DFT (LDA) predicts that Pt2Si (space group I4/mmm) (remark: without LO-TO splitting) has a top zone-centre optical mode of 355 cm^-1.

DFT (LDA) predicts that tetragonal Al₃Ru₂ (space group I4/mmm, tetragonal) has a mean density of states in a window of roughly ±0.2 eV centred on EF of 0.284 states/eV per atom.

DFT-HSE06 gives orthorhombic PNO (space group I2₁2₁2₁, orthorhombic) (uniaxial [100] strain of +1.6%, laterally clamped) a calculated bandgap energy of 6.76 eV.

DFT-PBEsol predicts that hexagonal AgCuNb (space group P6₃/mmc, hexagonal) has an average volume per atom of 15.0 Å³/atom.

PBEsol+DMFT predicts that rhombohedral SbRuO₃ (space group R3c, rhombohedral) (in the SbCrO₃ lattice) has a maximum PM-phase persistent d-shell moment of 0.342 μ_B, a highest instantaneous on-site magnetic moment of the d electrons of 1.325 μ_B and a mass enhancement factor of 1.481.

DFT (LDA) gives trigonal Al₂SrH₂ (space group P-3m1, trigonal) a formation enthalpy of -0.43 eV per atom.

N12-SX gives In4GaP5 (space group I-4) (-3% uniaxial strain along [100]) a calculated smallest valence-to-conduction band gap at the same k-point of 1.718 eV. Measurements on unstrained Ga0.2In0.8P (alloy, F-43m) find a band gap of 1.54 eV (single crystal, 300 K, direct, absorption).

DFT-PBEsol gives trigonal Cu₂LaSrAs₂ (space group P-3m1, trigonal) a minimum optical phonon frequency ω_min at the Γ point (imaginary modes negative) of 90.36 cm^-1, an ab-plane electron-phonon resistivity at 300 K of 38.36 micro-ohm cm, a ρc (phonon-limited, 300 K) of 398.4 micro-ohm cm, an electron-phonon coupling constant λ of 0.284 and an electron mean free path λ (300 K) of 5.804 nm.

PET-OMAD-S (machine-learned potential) gives monoclinic GaBiS₃ (space group P2₁/m, monoclinic) a GH of 10.05 GPa, a polycrystalline Young's modulus (Hill) of 26.24 GPa, a Voigt-Reuss-Hill Poisson ratio ν_VRH of 0.306, an isotropic aggregate VP of 2.697 km/s, a shear sound speed (polycrystalline) of 1.426 km/s and a Debye temperature ΘD from the average sound velocity of 161.9 K.

DFT-PBEsol gives tetragonal W₅NbTa₂ (space group P-4m2, tetragonal) a minimum optical phonon frequency ω_min at the Γ point (imaginary modes negative) of 120.8 cm^-1, an ab-plane electron-phonon resistivity at 300 K of 4.273 micro-ohm cm, a ρc (phonon-limited, 300 K) of 4.312 micro-ohm cm, an electron-phonon coupling constant λ of 0.208 and an electron mean free path λ (300 K) of 20.52 nm.

DFT-PBEsol predicts that hexagonal CuZnP (space group P-62m, hexagonal) (remark: without LO-TO splitting) has a top zone-centre optical mode of 316 cm^-1.

revTPSS predicts that rhombohedral Cr₂Mo₆Ti₃Zr (space group R3m, rhombohedral) has a mean density of states in a window of roughly ±0.4 eV centred on EF of 0.695 states/eV per atom.

MACE-MPA-0 (machine-learned potential) predicts that orthorhombic barium monosilicide (BaSi) (space group Cmcm, orthorhombic) (remark: without LO-TO splitting) has a top zone-centre optical mode of 289 cm^-1.

DFT-HSE06 predicts that rhombohedral Al₂AsSb (space group R3m, rhombohedral) (ε_[0001] = +1%, uniaxial) has a calculated smallest valence-to-conduction band gap at the same k-point of 1.101 eV.

r2SCAN+rVV10 predicts that B33 NiTi (space group Cmcm) has a calculated bandgap energy of 0.00 eV. In experiments on NiTi (phase not stated), the band gap is 0 eV (metallic, no gap).

DFT-PBEsol predicts that rhombohedral KFrI₂ (space group R-3m, rhombohedral) (+3% equibiaxial strain in (0001), other strain components zero) (remark: without LO-TO splitting) has a top zone-centre optical mode of 91 cm^-1.